With hybrid DFT (HSE06), we obtain for N on O's site next to Ti on Hf's site in monoclinic HfO2 (P21/c) (charge +2, spin 1/2, on the O site with 3 Hf at a mean 2.08 Å, about C1 symmetry, nucleus: Hf with 7 O at 2.06 to 2.26 Å, 3.1 Å from the atom with the most spin) (remark: hardly checked against measurements for such a metal; the isotropic part lacks core polarization) a hafnium-177 hyperfine interaction tensor eigenvalue closest to zero of 17.0 MHz, a ¹⁷⁷Hf A-tensor eigenvalue of intermediate magnitude of 17.2 MHz and a largest-magnitude principal value of the ¹⁷⁷Hf hyperfine tensor of 22.2 MHz.

Calculations on Al_{Hf}–La_{Hf} in ordered Hf0.5Zr0.5O2 (Pc, no. 7) (polar orthorhombic phase, Hf and Zr in alternate (001) planes, charge -1, spin 1/2, about C1 symmetry, nucleus: Hf with 7 O at 2.08 to 2.20 Å, 3.55 Å from the atom with the most spin) with hybrid DFT (HSE06) (remark: this charge is never the stable one; the isotropic part lacks core polarization) yield a hafnium-177 hyperfine interaction tensor eigenvalue closest to zero of -10.1 MHz, a ¹⁷⁷Hf A-tensor eigenvalue of intermediate magnitude of -10.9 MHz and a largest-magnitude principal value of the ¹⁷⁷Hf hyperfine tensor of -11.3 MHz.